Computed values

| Formula | Symmetry | Case | Theory | Remark | Result |
|---|---|---|---|---|---|
| KBi2CuS4 | Cmc21 | (100) surface, ending in half a plane of KBi2CuS4 over KBi2CuS4, from the bulk band edges | DFT-HSE06 | - | E_vac − E_CBM 3.45 eV |
| Sr3Cu2O5 | Immm, #71 | (112) facet, outermost layer SrO, subsurface SrO, from the bulk band edges | DFT-HSE06 | - | E_vac − E_VBM 4.27 eV |
| Cs2ReO3Cl3 | Pnma | (001) surface, ending in CsOCl2 over Cs, from the bulk band edges | r2SCAN+rVV10 | - | E_vac − E_CBM 3.50 eV |
| ZnS | - | Ga migration by the interstitial mechanism, zinc-blende, charge +1 | DFT-HSE06 | this method missed its lab check | ΔEm for three-dimensional migration 0.33 eV |